DFT results

## L12 Pt$_3$In, r2SCAN structure
r2SCAN + SOC + Boltzmann transport with a constant relaxation time results
remark: the same calculation in r2SCAN missed its lab check on Hall coefficients for a constant mean free path
ordinary Hall effect (OHE) coefficient at 295 K (weak field, negative for electrons): 2.69 ×10⁻¹⁰ m³/C